Relaxed structures from a DFT study of W on Si's site near the interface of SiO2 on Si3N4

They can include metastable forms and reference structures, such as a clean host or a free molecule. Learned potentials proposed many of the starting structures, and made any amorphous part.

A periodic cell (H11N81O75Si96W, net moment 2 μB), relaxed in r2SCAN:
264
Lattice="11.3 0 0 0 11.3 0 0.0291 0.0511 25.4063" pbc="T T T"
O 8.46 8.994 0.126
O 6.286 10.182 0.127
O 9.032 5.916 0.337
N 1.793 6.562 0.345
Si 6.922 8.692 0.284
Si 3.223 9.773 0.293
O 10.574 10.654 0.317
N 10.716 7.912 0.435
Si 9.613 2.234 0.652
O 5.002 5.964 0.731
O 11.084 2.902 0.849
N 4.212 8.423 0.808
N 1.679 9.325 0.867
Si 1.135 1.948 0.988
Si 6.115 4.828 1.039
Si 3.457 3.857 1.139
N 3.773 11.189 1.074
N 8.316 3.111 1.272
Si 5.505 10.958 1.272
Si 10.02 6.634 1.398
O 2.535 2.559 1.485
N 6.26 1.086 1.591
N 5.062 3.547 1.643
N 9.246 0.868 1.83
N 6.631 8.011 1.85
Si 10.623 11.154 1.9
N 11.229 5.526 1.97
Si 1.554 6.149 1.952
Si 7.766 1.624 2.072
N 0.68 0.9 2.235
N 2.739 4.959 2.252
N 7.108 5.31 2.392
Si 5.038 8.47 2.382
Si 1.309 9.218 2.572
Si 5.495 2.219 2.673
Si 8.041 3.925 2.77
N 5.207 10.111 2.8
Si 7.396 6.942 2.945
N 9.157 7.11 2.89
H 10.269 9.065 2.949
N 10.981 9.782 2.85
Si 3.749 11.063 2.867
N 1.49 7.564 3.06
N 7.052 2.601 3.386
Si 11.002 4.623 3.421
H 3.615 6.951 3.472
N 2.388 10.209 3.502
N 4.282 1.32 3.591
N 0.912 3.441 3.698
N 9.504 3.862 3.703
N 4.41 7.531 3.689
Si 0.718 1.718 3.825
Si 2.429 4.253 3.78
H 9.72 1.846 4.062
N 10.475 1.308 4.456
Si 9.667 6.716 4.528
N 11.175 5.998 4.621
N 6.834 7.379 4.581
N 2.441 5.68 4.676
Si 1.354 6.924 4.704
N 1.961 1.157 4.91
N 3.453 3.541 4.96
Si 3.529 1.88 5.09
N 8.449 5.548 5.109
Si 1.897 10.729 5.093
H 7.397 2.476 5.192
Si 5.248 7.223 5.155
Si 9.042 4.008 5.429
N 0.331 10.412 5.663
Si 10.285 0.315 5.775
N 9.275 7.772 5.845
N 8.064 2.705 5.941
Si 3.307 4.996 5.928
Si 7.794 6.836 5.92
N 4.865 5.678 6.013
N 1.862 7.694 6.197
N 3.075 10.144 6.23
H 10.894 4.947 6.336
N 8.923 10.681 6.267
H 5.555 10.684 6.398
N 10.199 4.266 6.621
N 5.071 8.283 6.557
N 4.179 1.541 6.671
Si 3.359 8.524 6.791
Si 9.299 9.081 6.888
Si 4.286 11.135 6.956
N 10.739 0.851 7.311
N 2.273 5.164 7.344
Si 5.791 5.271 7.425
N 7.008 6.55 7.397
Si 0.363 10.638 7.371
Si 7.473 2.486 7.535
N 6.067 3.543 7.638
Si 1.827 6.79 7.727
N 7.702 9.159 7.745
Si 7.988 10.895 7.746
N 6.802 0.867 7.912
Si 6.334 8.134 7.854
N 10.764 9.286 7.946
N 1.636 0.203 8.146
Si 4.679 2.55 8.08
Si 10.26 3.786 8.223
N 0.595 3.152 8.268
N 3.166 7.684 8.319
Si 0.536 1.49 8.41
N 8.93 2.711 8.495
Si 1.964 4.063 8.616
N 4.222 10.843 8.687
N 4.9 5.54 8.845
N 3.272 3.089 8.879
N 0.583 6.95 8.933
Si 5.668 0.369 9.233
N 8.882 11.167 9.19
Si 0.239 8.604 9.299
Si 4.295 7.013 9.441
Si 2.601 10.961 9.434
N 5.618 8.143 9.466
Si 9.405 1.468 9.591
N 10.223 4.853 9.569
H 5.275 4.979 9.603
N 5.103 1.859 9.706
N 1.696 9.542 9.871
N 11.089 1.273 9.975
H 9.36 4.848 10.094
N 1.711 4.832 10.153
Si 0.244 5.736 10.193
N 6.469 10.645 10.299
Si 3.572 2.294 10.415
N 2.419 0.988 10.67
Si 8.055 11.177 10.68
Si 5.864 9.136 10.846
N 10.896 8.684 10.89
N 8.436 1.58 10.987
N 3.862 6.492 11.039
H 8.787 7.045 11.032
Si 2.922 5.019 11.349
Si 0.648 0.865 11.379
Si 1.167 9.212 11.468
N 3.666 3.473 11.715
N 11.158 6.246 11.831
Si 9.962 7.536 11.764
O 7.038 8.736 11.936
N 4.462 9.174 11.915
N 8.701 10.755 12.241
Si 3.757 7.638 12.324
N 0.94 10.678 12.28
N 2.026 8.008 12.403
Si 9.075 1.172 12.5
N 10.778 1.6 12.608
O 2.22 5.406 12.778
Si 1.14 6.606 12.931
O 5.595 4.733 12.968
Si 7.432 9.935 13.009
N 6.082 11.062 13.039
Si 4.511 3.529 13.268
N 9.595 8.148 13.324
Si 4.601 10.248 13.317
H 10.172 8.959 13.531
O 3.255 11.135 13.527
O 5.393 2.234 13.602
O 8.034 1.639 13.683
N 4.636 7.053 13.773
Si 1.693 10.751 13.805
O 7.438 6.733 13.945
Si 6.501 1.143 13.965
Si 5.981 5.955 13.957
Si 0.102 1.889 14.151
O 1.17 3.092 14.221
O 0.821 6.873 14.513
Si 8.402 7.936 14.537
O 0.911 0.568 14.636
O 3.585 3.728 14.633
O 1.508 9.425 14.68
N 7.558 9.438 14.66
N 4.831 9.55 14.904
O 10.242 2.17 15.221
Si 4.496 7.925 15.263
Si 2.232 3.289 15.445
O 6.13 5.16 15.38
O 6.385 0.531 15.48
Si 1.508 8.017 15.457
Si 6.27 10.191 15.639
O 3.026 7.632 15.853
O 9.124 7.773 15.974
O 2.393 1.871 16.276
O 5.608 7.412 16.361
O 1.534 4.374 16.487
Si 10.22 1.994 16.822
O 10.497 5.781 16.834
Si 6.306 5.983 16.76
O 0.775 8.24 16.872
O 8.709 1.609 17.173
Si 9.3 6.787 17.24
O 6.123 9.964 17.249
O 0.049 0.942 17.289
O 7.82 6.104 17.332
Si 1.659 0.888 17.4
Si 0.21 4.667 17.425
O 1.949 10.564 17.504
O 10.597 3.356 17.572
O 5.483 5.186 17.865
Si 1.191 9.234 18.099
O 4.644 2.802 18.356
Si 7.937 1.8 18.57
Si 5.801 10.771 18.623
O 6.803 0.704 18.705
O 7.231 3.26 18.684
O 9.666 7.492 18.67
O 4.35 0.173 18.788
O 2.228 1.568 18.765
Si 5.745 3.91 18.806
O 11.08 9.694 18.756
O 0.568 5.114 18.927
Si 3.8 1.661 19.146
O 2.056 8.336 19.172
Si 9.96 8.833 19.553
O 9.027 1.459 19.706
O 8.539 9.567 19.751
O 6.001 9.81 19.92
O 5.572 4.515 20.293
O 3.797 6.537 20.298
Si 0.699 4.942 20.528
Si 2.457 7.452 20.489
O 3.93 2.161 20.682
O 1.818 3.793 20.731
Si 7.342 9.805 20.835
O 1.275 6.416 20.984
O 10.572 8.726 21.069
Si 8.898 0.964 21.243
Si 4.767 5.582 21.2
O 10.636 4.467 21.32
O 7.6 11.289 21.483
Si 3.066 3.203 21.566
O 10.163 11.327 21.612
O 2.826 8.503 21.674
O 8.825 2.394 22.011
O 5.813 6.461 22.038
O 7.279 8.649 21.967
O 3.827 4.572 22.129
Si 10.785 9.944 22.153
O 1.058 10.255 22.419
Si 10.005 3.437 22.46
O 2.562 2.288 22.772
O 11.152 2.365 22.864
Si 6.862 7.363 22.888
Si 2.177 9.218 22.955
O 8.151 6.431 23.236
O 10.092 9.444 23.523
Si 1.244 2.61 23.637
O 9.361 4.243 23.723
O 1.159 4.229 23.826
O 1.322 8.07 23.775
O 3.861 6.891 23.869
O 3.193 9.867 24.046
W 2.394 5.676 24.191
Si 8.37 5.326 24.422
N 6.268 7.813 24.43
H 9.458 1.762 24.709
O 1.357 1.545 24.86
O 3.402 4.212 24.979
O 6.939 4.769 24.992
Si 4.801 7.263 25.122
Si 9.981 9.339 25.127
Si 1.057 8.065 25.393

A periodic cell (H11N81O75Si96W, net moment 2 μB), relaxed in r2SCAN:
264
Lattice="11.3 0 0 0 11.3 0 0.0291 0.0511 25.4063" pbc="T T T"
O 8.449 8.875 0.053
Si 1.108 7.836 0.183
O 6.314 10.169 0.163
Si 6.903 8.658 0.297
Si 3.196 9.757 0.342
O 10.539 10.584 0.295
O 8.936 5.948 0.372
N 10.731 7.85 0.467
Si 9.609 2.203 0.59
O 11.132 2.78 0.671
O 4.974 5.978 0.849
Si 1.166 1.842 0.898
N 4.17 8.407 0.88
N 1.667 9.309 0.928
Si 6.082 4.842 1.114
N 3.774 11.181 1.093
Si 3.446 3.877 1.181
N 8.355 3.117 1.258
Si 5.509 10.958 1.283
O 2.511 2.561 1.386
Si 9.979 6.624 1.407
N 6.254 1.103 1.572
N 5.031 3.567 1.737
N 9.247 0.856 1.785
Si 1.499 6.295 1.842
N 11.213 5.529 1.921
N 6.629 8.002 1.875
Si 10.609 11.124 1.866
Si 7.775 1.626 2.041
N 0.682 0.874 2.197
N 2.659 5.038 2.153
N 7.11 5.297 2.435
Si 5.042 8.476 2.417
Si 1.297 9.249 2.617
Si 5.506 2.211 2.695
Si 8.065 3.915 2.763
N 5.224 10.122 2.818
N 9.148 7.102 2.915
N 10.959 9.8 2.873
Si 3.761 11.062 2.887
Si 7.394 6.936 2.972
H 10.263 9.07 2.981
N 1.456 7.605 3.111
N 7.082 2.584 3.372
Si 11.014 4.636 3.385
H 3.573 7.027 3.516
N 2.396 10.229 3.529
N 4.29 1.317 3.6
N 0.925 3.45 3.636
N 9.521 3.872 3.696
Si 2.416 4.314 3.72
N 4.407 7.552 3.724
Si 0.723 1.726 3.783
H 9.72 1.832 4.032
N 10.485 1.317 4.436
Si 9.671 6.703 4.542
N 11.181 5.984 4.609
N 6.834 7.374 4.604
N 2.455 5.71 4.652
Si 1.345 6.935 4.71
N 1.952 1.182 4.898
N 3.449 3.567 4.896
Si 3.517 1.908 5.073
N 8.456 5.539 5.134
Si 1.899 10.754 5.106
H 7.41 2.469 5.189
Si 5.248 7.229 5.177
Si 9.06 4 5.422
N 0.333 10.426 5.666
Si 10.292 0.329 5.764
N 8.075 2.7 5.937
Si 3.306 5 5.901
Si 7.8 6.831 5.937
N 9.284 7.766 5.859
N 4.862 5.682 6.025
N 1.86 7.697 6.208
N 3.069 10.157 6.243
H 10.944 4.893 6.313
N 8.93 10.688 6.262
H 5.549 10.709 6.38
N 10.229 4.236 6.606
N 5.071 8.295 6.572
N 4.167 1.568 6.66
Si 3.355 8.535 6.8
Si 9.301 9.086 6.887
Si 4.282 11.158 6.948
N 10.738 0.865 7.306
N 2.272 5.161 7.326
Si 5.788 5.277 7.433
N 7.005 6.556 7.411
Si 0.357 10.649 7.371
Si 7.476 2.493 7.531
N 6.071 3.55 7.636
Si 1.833 6.788 7.726
N 7.703 9.168 7.744
Si 7.99 10.904 7.738
N 6.801 0.874 7.906
Si 6.334 8.144 7.861
N 10.764 9.296 7.949
N 1.631 0.21 8.15
Si 4.681 2.562 8.076
Si 10.266 3.789 8.218
N 0.599 3.156 8.279
N 3.168 7.682 8.325
Si 0.533 1.496 8.412
N 8.929 2.722 8.496
Si 1.969 4.069 8.609
N 4.223 10.859 8.68
N 3.275 3.095 8.879
N 4.9 5.541 8.856
N 0.586 6.956 8.93
Si 5.67 0.379 9.229
N 8.878 11.18 9.187
Si 0.246 8.61 9.295
Si 4.297 7.017 9.447
Si 2.603 10.969 9.431
N 5.616 8.151 9.473
Si 9.402 1.48 9.592
N 10.226 4.86 9.559
H 5.281 4.984 9.615
N 5.108 1.87 9.704
N 1.704 9.548 9.873
N 11.086 1.278 9.977
N 1.718 4.842 10.145
H 9.355 4.876 10.069
Si 0.248 5.741 10.185
N 6.464 10.655 10.303
Si 3.573 2.299 10.412
N 2.421 0.992 10.671
Si 8.052 11.186 10.675
N 10.902 8.69 10.887
Si 5.862 9.145 10.85
N 8.432 1.59 10.988
N 3.862 6.497 11.045
H 8.792 7.054 11.021
Si 2.923 5.022 11.347
Si 0.65 0.869 11.379
Si 1.172 9.217 11.468
N 3.663 3.474 11.715
N 11.16 6.249 11.824
Si 9.969 7.54 11.754
O 7.04 8.744 11.933
N 4.465 9.176 11.93
N 8.701 10.761 12.235
Si 3.755 7.639 12.329
N 0.943 10.682 12.284
N 2.026 8.014 12.412
Si 9.072 1.176 12.499
N 10.775 1.6 12.611
O 2.217 5.407 12.776
O 5.595 4.735 12.942
Si 1.138 6.608 12.931
Si 7.434 9.943 13.003
N 6.079 11.063 13.052
Si 4.516 3.532 13.261
N 9.608 8.145 13.317
Si 4.606 10.237 13.341
H 10.176 8.963 13.521
O 5.395 2.24 13.622
O 3.251 11.108 13.563
O 8.033 1.636 13.69
N 4.636 7.048 13.776
Si 1.681 10.743 13.815
Si 5.987 5.954 13.931
O 7.438 6.738 13.911
Si 6.5 1.143 13.979
Si 0.099 1.892 14.152
O 1.167 3.096 14.215
O 0.817 6.864 14.515
Si 8.405 7.931 14.515
O 0.911 0.574 14.644
O 3.585 3.743 14.625
N 7.577 9.439 14.648
O 1.46 9.422 14.692
N 4.856 9.535 14.93
O 10.241 2.179 15.226
O 6.155 5.144 15.341
Si 4.499 7.909 15.273
Si 2.232 3.303 15.432
O 6.395 0.52 15.494
Si 1.495 8.011 15.463
Si 6.306 10.176 15.644
O 3.018 7.639 15.844
O 9.095 7.752 15.963
O 2.403 1.887 16.269
O 5.584 7.362 16.38
O 1.531 4.385 16.477
Si 6.296 5.929 16.743
Si 10.226 2.004 16.825
O 10.478 5.778 16.817
O 0.777 8.211 16.892
O 8.722 1.614 17.199
Si 9.271 6.77 17.229
O 0.059 0.957 17.289
O 7.802 6.068 17.333
O 6.236 9.922 17.258
Si 1.667 0.878 17.365
Si 0.204 4.681 17.409
O 1.927 10.552 17.465
O 10.607 3.362 17.578
O 5.482 5.058 17.798
Si 1.155 9.248 18.096
Si 7.988 1.786 18.62
O 4.698 2.753 18.56
Si 5.883 10.729 18.624
O 4.403 0.089 18.692
O 6.853 0.686 18.742
O 2.274 1.504 18.742
O 9.621 7.492 18.65
O 11.028 9.706 18.719
O 7.28 3.241 18.771
Si 5.798 3.903 18.871
O 0.55 5.147 18.91
Si 3.841 1.53 19.158
O 1.994 8.421 19.238
Si 9.942 8.82 19.538
O 9.112 1.455 19.729
O 8.549 9.584 19.802
O 3.905 6.735 20.037
O 6.041 9.838 19.976
O 5.675 4.664 20.285
Si 0.754 4.902 20.489
Si 2.513 7.474 20.461
O 1.796 3.65 20.57
O 3.8 1.836 20.766
Si 7.379 9.88 20.902
Si 4.835 5.827 21.034
O 1.434 6.318 20.955
O 10.586 8.642 21.028
Si 9.033 0.953 21.268
Si 2.477 2.466 21.407
O 10.724 4.478 21.363
O 7.67 0.078 21.501
O 10.242 11.248 21.653
O 2.868 8.354 21.782
O 1.477 1.268 21.925
O 5.822 6.751 21.894
O 3.824 5.011 21.976
O 9.096 2.356 22.068
O 7.329 8.821 22.117
Si 10.813 9.814 22.156
O 1.077 10.047 22.455
Si 10.063 3.562 22.572
Si 6.817 7.492 22.921
O 2.562 3.01 23.001
Si 2.199 9.062 23.073
O 8.057 6.506 23.279
Si 1.275 1.96 23.393
O 11.246 2.814 23.369
O 10.086 9.327 23.504
W 2.787 5.061 23.568
O 9.211 4.325 23.701
N 1.048 5.446 23.838
O 1.364 8.027 23.994
O 3.672 6.742 24.084
O 3.221 9.824 24.091
Si 8.262 5.393 24.454
N 6.143 7.818 24.46
H 9.337 1.739 24.664
O 1.477 1.242 24.808
O 3.535 4.161 25.02
O 6.855 4.789 25.038
Si 9.998 9.236 25.109
Si 4.706 7.227 25.198

A periodic cell (H11N81O75Si96W, charge -1, net moment 1 μB), relaxed in r2SCAN:
264
Lattice="11.3 0 0 0 11.3 0 0.0291 0.0511 25.4063" pbc="T T T"
O 6.313 10.16 0.149
N 1.8 6.594 0.25
Si 6.836 8.617 0.259
Si 3.226 9.755 0.311
O 8.971 5.946 0.372
N 10.692 7.912 0.435
O 10.465 10.595 0.361
Si 9.63 2.212 0.694
O 11.096 2.864 0.914
N 4.199 8.416 0.855
N 1.668 9.35 0.881
Si 1.146 1.902 1.002
O 5.049 6.031 0.994
N 3.796 11.168 1.098
Si 3.529 3.8 1.15
Si 6.104 4.834 1.156
N 8.325 3.087 1.298
Si 5.525 10.927 1.297
O 2.572 2.514 1.422
Si 10.017 6.636 1.394
N 6.276 1.059 1.631
N 5.086 3.535 1.793
Si 1.556 6.138 1.842
N 9.268 0.856 1.887
N 11.227 5.518 1.941
N 6.664 8.01 1.875
Si 10.625 11.109 1.922
Si 7.784 1.597 2.099
N 2.717 4.925 2.186
N 0.696 0.859 2.257
Si 5.051 8.444 2.389
N 7.152 5.287 2.469
Si 1.328 9.198 2.57
Si 5.529 2.178 2.742
Si 8.072 3.894 2.799
N 5.231 10.084 2.828
N 9.185 7.106 2.913
N 10.998 9.753 2.888
Si 3.773 11.025 2.885
Si 7.428 6.939 2.96
N 1.511 7.535 3.018
H 10.296 9.021 2.952
N 7.098 2.557 3.432
Si 11.031 4.611 3.391
H 3.67 6.898 3.478
N 2.406 10.18 3.521
N 4.304 1.274 3.63
N 0.941 3.423 3.678
N 9.544 3.846 3.712
Si 2.454 4.244 3.737
N 4.429 7.518 3.715
Si 0.734 1.704 3.827
H 9.726 1.774 4.027
N 10.496 1.313 4.48
Si 9.706 6.695 4.535
N 2.487 5.665 4.641
N 11.216 5.976 4.609
N 6.871 7.364 4.605
Si 1.393 6.905 4.654
N 1.968 1.144 4.926
N 3.471 3.522 4.937
Si 3.535 1.863 5.095
N 8.499 5.527 5.14
Si 1.914 10.712 5.094
H 7.448 2.463 5.188
Si 5.282 7.205 5.159
Si 9.095 3.985 5.43
N 0.35 10.396 5.674
Si 10.31 0.301 5.779
Si 3.333 4.976 5.9
Si 7.833 6.814 5.932
N 9.315 7.752 5.859
N 8.104 2.694 5.95
N 4.891 5.658 6.015
N 1.897 7.671 6.17
N 3.096 10.131 6.236
H 10.973 4.894 6.316
N 8.947 10.667 6.267
H 5.578 10.676 6.397
N 10.265 4.231 6.614
N 5.099 8.267 6.562
N 4.195 1.531 6.679
Si 3.384 8.506 6.775
Si 9.326 9.066 6.885
Si 4.306 11.123 6.954
N 10.762 0.837 7.319
N 2.295 5.146 7.323
Si 5.815 5.256 7.423
N 7.035 6.531 7.406
Si 0.387 10.625 7.374
Si 7.504 2.477 7.533
N 6.095 3.529 7.644
Si 1.85 6.774 7.701
N 7.727 9.143 7.744
Si 8.009 10.878 7.74
Si 6.359 8.117 7.848
N 6.83 0.856 7.913
N 10.787 9.277 7.95
N 1.666 0.189 8.141
Si 4.706 2.538 8.078
Si 10.296 3.773 8.219
N 0.629 3.137 8.281
N 3.185 7.667 8.308
Si 0.57 1.476 8.404
N 8.962 2.704 8.493
Si 1.996 4.057 8.606
N 4.251 10.828 8.688
N 4.92 5.525 8.842
N 3.303 3.084 8.878
N 0.607 6.938 8.919
Si 5.696 0.357 9.23
N 8.91 11.146 9.181
Si 0.265 8.588 9.291
Si 4.316 7 9.431
Si 2.63 10.945 9.426
N 5.645 8.125 9.462
Si 9.441 1.447 9.567
N 10.249 4.846 9.563
H 5.298 4.969 9.602
N 5.127 1.845 9.707
N 1.722 9.527 9.863
N 11.12 1.249 9.962
N 1.738 4.832 10.141
H 9.396 4.81 10.102
Si 0.269 5.731 10.184
N 6.502 10.632 10.292
Si 3.593 2.281 10.407
N 2.444 0.974 10.661
Si 8.088 11.17 10.671
Si 5.908 9.118 10.835
N 10.921 8.669 10.886
N 8.471 1.572 10.961
N 3.891 6.477 11.035
H 8.811 7.032 11.042
Si 2.942 5.011 11.34
Si 0.678 0.85 11.363
Si 1.193 9.198 11.457
N 3.667 3.458 11.709
N 11.185 6.239 11.83
Si 9.988 7.526 11.768
O 7.087 8.737 11.928
N 4.511 9.148 11.906
N 8.739 10.762 12.239
Si 3.787 7.625 12.315
N 0.975 10.663 12.268
N 2.058 7.997 12.386
Si 9.1 1.183 12.482
N 10.818 1.584 12.582
O 2.239 5.394 12.772
Si 1.17 6.605 12.93
O 5.573 4.716 12.99
Si 7.474 9.939 13.004
N 6.124 11.061 13.016
Si 4.481 3.512 13.274
N 9.618 8.133 13.333
Si 4.66 10.229 13.293
O 3.33 11.132 13.454
O 8.012 1.694 13.61
O 5.361 2.219 13.622
H 10.209 8.93 13.554
N 4.652 7.049 13.776
Si 1.783 10.746 13.761
Si 6.509 1.153 13.937
O 7.448 6.733 13.93
Si 5.993 5.946 13.958
Si 0.098 1.81 14.15
O 0.961 3.151 14.389
O 0.863 6.895 14.511
Si 8.411 7.933 14.539
O 1.097 0.618 14.584
O 3.496 3.698 14.596
O 1.598 9.433 14.651
N 7.582 9.443 14.655
N 4.865 9.556 14.893
O 10.139 1.682 15.134
Si 4.527 7.933 15.262
O 6.17 5.157 15.378
O 6.423 0.54 15.455
Si 2.165 3.337 15.484
Si 1.55 8.042 15.46
Si 6.297 10.205 15.641
O 3.063 7.642 15.869
O 9.106 7.785 15.989
O 2.353 1.948 16.342
O 5.662 7.427 16.338
O 1.577 4.48 16.52
Si 10.137 1.955 16.717
Si 6.338 5.991 16.756
O 0.79 8.324 16.842
O 10.429 3.502 16.94
O 10.602 5.968 16.972
O 8.661 1.615 17.206
Si 0.161 4.659 17.348
Si 9.301 6.856 17.3
O 6.138 10.004 17.255
O 11.317 1.117 17.424
O 7.845 6.103 17.353
Si 1.623 0.973 17.467
O 1.891 10.653 17.496
O 5.453 5.205 17.816
Si 1.182 9.297 18.099
O 4.612 2.838 18.406
Si 7.894 1.852 18.597
Si 5.792 10.799 18.64
O 6.767 0.751 18.74
O 7.196 3.313 18.662
O 9.592 7.579 18.729
O 11.049 9.738 18.731
O 4.333 0.192 18.778
O 2.216 1.605 18.835
Si 5.713 3.964 18.805
O 0.37 4.598 18.93
O 2.082 8.425 19.139
Si 3.792 1.673 19.189
Si 9.958 8.912 19.604
O 8.967 1.564 19.754
O 8.534 9.633 19.842
O 5.998 9.849 19.941
O 5.58 4.634 20.255
O 3.678 6.523 20.309
Si 0.636 4.901 20.494
Si 2.353 7.482 20.486
O 1.048 6.48 20.562
O 3.913 2.128 20.731
O 1.855 3.904 20.869
Si 7.313 9.848 20.904
O 10.628 8.844 21.09
Si 4.69 5.603 21.205
Si 8.858 1.035 21.285
O 10.61 4.517 21.39
O 7.57 0.046 21.534
O 10.151 0.134 21.6
Si 3.084 3.186 21.637
O 2.665 8.625 21.62
O 7.198 8.687 22.028
O 8.822 2.442 22.089
O 5.654 6.552 22.059
O 4.004 4.439 22.166
Si 10.797 10.075 22.176
O 1.056 10.47 22.418
Si 9.984 3.504 22.537
O 2.464 6.395 22.698
O 2.548 2.294 22.841
Si 6.734 7.386 22.931
O 11.184 2.52 22.965
Si 2.108 9.351 22.952
O 8.013 6.429 23.266
O 10.029 9.574 23.5
Si 1.274 2.637 23.773
O 9.309 4.3 23.781
O 1.122 8.381 23.797
O 3.214 9.851 24.051
W 2.738 5.627 24.193
O 1.351 4.149 24.308
N 6.069 7.763 24.447
Si 8.284 5.355 24.474
H 9.481 1.742 24.749
O 1.307 1.441 24.887
O 3.796 4.199 25.017
O 6.88 4.775 25.082
Si 9.91 9.298 25.089
Si 4.606 7.109 25.183
O 8.406 8.866 25.331
Si 1.039 8.097 25.375
